Within PBE, In4GaPAs4 in I4mm (under uniaxial strain of -4.5% in the [100] direction, other dimensions fixed) is found to have a density of states within about 0.2 eV of the Fermi energy of 0.511 states/eV per atom, a strain energy E_s of 17.00 meV/atom and a uniaxial stress (+ tensile, − compressive) of -5.416 GPa. Within PBE, VTiCN in P4/mmm (under uniaxial strain of +2% in the [001] direction) is found to have a density of states within about 0.2 eV of the Fermi energy of 0.546 states/eV per atom and an average Fermi velocity of 4.801 10⁵ m/s. PtPd2NiSi4 in Pm was studied in LDA, where its density of states within about 0.2 eV of the Fermi energy equals 0.279 states/eV per atom. L12 YPd3 in Pm-3m was studied in PBEsol, where its density of states within about 0.2 eV of the Fermi energy equals 0.534 states/eV per atom, its average Fermi velocity equals 4.206 10⁵ m/s, its Voigt–Reuss–Hill shear modulus equals 64.11 GPa, its E_VRH equals 167.9 GPa, its elastic tensor component C11 equals 208.1 GPa and its elastic tensor component C12 equals 116.7 GPa. Within LDA, Ag2BiPO6 in R3 (remark: doubtful: the average over energy may be far from the value at the Fermi level itself, and can even change the other way) is found to have a density of states within about 0.2 eV of the Fermi energy of 0.184 states/eV per atom. Within PBE+D3(BJ), WVO4 in P-6m2 is found to have a density of states within about 0.2 eV of the Fermi energy of 0.306 states/eV per atom, a spin polarisation of the electronic states near the Fermi level of -61.40 % and a highest spin magnetic moment among all atomic sites of 0.562 μB. Within LDA, Fe5Ni3 in Cmmm (+2.4% biaxial strain in the (100) plane) (remark: doubtful) is found to have a density of states within about 0.2 eV of the Fermi energy of 1.305 states/eV per atom, a spin polarisation of the electronic states near the Fermi level of 16.40 %, a highest spin magnetic moment among all atomic sites of 1.958 μB, a strain energy E_s of 17.81 meV/atom and a mean in-plane stress (negative in compression) of 11.70 GPa. Within PBEsol, LaNiPS in P4/nmm is found to have a density of states within about 0.2 eV of the Fermi energy of 0.671 states/eV per atom. WNbS2Te2 in P-6m2 was studied in LDA, where its density of states within about 0.2 eV of the Fermi energy equals 0.662 states/eV per atom. Within r2SCAN+rVV10, NbSSe in R3m is found to have a density of states within about 0.2 eV of the Fermi energy of 0.855 states/eV per atom and an average Fermi velocity of 2.386 10⁵ m/s. Within r2SCAN+rVV10, PbSi2CGe2 in P3m1 is found to have a density of states within about 0.2 eV of the Fermi energy of 0.281 states/eV per atom. A nanosheet of Sr2CuO2I2 (strained -0.5% along both in-plane axes) was studied in PBE (remark: doubtful), where its density of states within about 0.2 eV of the Fermi energy equals 0.136 states/eV per atom and its mean in-plane 2D stress (positive = tensile) equals -0.631 N/m. Within r2SCAN, Y2Re4SiGeC2 in Amm2 (at 12 GPa) is found to have a density of states within about 0.2 eV of the Fermi energy of 0.446 states/eV per atom. Within RPBE, MoCoZn2 in P4/mmm ([001], [110] shear strain component = +2.25%) is found to have a density of states within about 0.2 eV of the Fermi energy of 1.006 states/eV per atom, an average Fermi velocity of 2.654 10⁵ m/s, a spin polarisation of the electronic states near the Fermi level of -51.15 % and a highest spin magnetic moment among all atomic sites of 1.552 μB. AgAl in R-3m was studied in TPSS, where its density of states within about 0.2 eV of the Fermi energy equals 0.341 states/eV per atom. Ag2In3 in P-3m1 was studied in PBE+D3(BJ), where its density of states within about 0.2 eV of the Fermi energy equals 0.389 states/eV per atom.